clean β-Si3N4(0001) surface, Si atom (bonded to 3 H and N) of intact adsorbed SiH3(NiPr2), surface coverage 0.67 nm⁻²
functional: r²SCAN+rVV10
remark: the surface is metastable, as it has a lower form; at best metastable, as a reacted form is lower
d_min(Si–H): 1.47 Å
d_max(Si–H): 1.58 Å
bond length d(Si-N): 1.70 Å
vertical distance above the highest heavy atom of the adsorbate-free surface: 2.3 Å